Calculated properties

At the r2SCAN+rVV10 level, monoclinic (P21/c) ZrO2 with Tb on 18.8% of the cation sites and compensating vacancies on 4.69% of the O sites (stress-free, one quasi-random Zr26Tb6O61 cell) shows an average Born effective charge of Tb of 3.95 e, an average Born effective charge of Zr of 5.20 e and an average Born effective charge of O of -2.61 e.